First-principles data

Formula, Symmetry, System, Functional, Mean distance to the closest neighbouring atom [Å], Height difference between the highest and lowest nuclei in the film [Å], Minimum distance between any two atoms [Å]
indium monosulfide (InS), Pnnm, "(010) facet, 10.7-Å-thick slab", PBE, 2.579, 7.819, 2.575